Computed values

Crystal & Symmetry & Case & Theory & Result \\
\hline
Ir$_3$CuAl$_3$ & R3m, No. 160 & ε$_{biax}$ = -2.4% in the (10$\bar{1}$0) plane & r2SCAN & electronic DOS in a window of about ±0.2 eV centered on the Fermi energy 0.561 states/eV per atom; total energy per atom referenced to zero strain 22.32 meV/atom; mean in-plane normal stress in the tension-positive convention -11.06 GPa \\
Pt$_2$In$_3$ & P$\bar{3}$m1, No. 164 & - & vdW-DF2 & computed bandgap energy 0.00 eV \\
Mo$_3$Co$_4$Sn$_2$ & P$\bar{3}$m1, No. 164 & - & SCAN+rVV10 & magnetization M 0.75 μB per atom \\
HfFePd$_6$ & P4/mmm, No. 123 & ε$_{biax}$ = -2.4% in the (001) plane & PBEsol & electronic DOS in a window of about ±0.2 eV centered on the Fermi energy 0.495 states/eV per atom; spin polarization ratio near the Fermi energy -21.99 %; largest on-site spin moment 3.317 μ_B; magnetocrystalline anisotropy energy (positive for an easy axis) 0.017 meV/atom; E$_{MCA}$/V (easy axis positive) 0.185 MJ/m³; orbital magnetic moment of the most magnetic element 0.082 μ_B \\